The (Au_Si + B_Si) complex in diamond cubic Si (Fd3̄m) (charge 0, spin 1, about C1 symmetry, nucleus: Si with 4 Si at 2.35 to 2.39 Å, 3.6 Å from the atom with the most spin) was studied in DD-PBE0 on HSE06 geometries (remark: the ground state is unsure; the isotropic part lacks core polarization), where its isotropic ²⁹Si hyperfine coupling a equals -17.5 MHz and its axial ²⁹Si hyperfine coupling b (A∥ = a + 2b) equals -3.13 MHz.